{"compound": "solid Co2(C8H17N2)4 (C8H17N2 has SMILES CC[N-]C(C)=NC(C)(C)C)", "system": "molecular crystal, space group P21/c, 4 formula units per primitive cell", "method": "rev-vdW-DF2", "Co-N bond length (avg.) [Å]": 2.033, "shortest intermolecular H···H distance [Å]": 2.12, "min. intermol. C-H dist. [Å]": 2.75, "shortest intermolecular C···C distance [Å]": 3.58}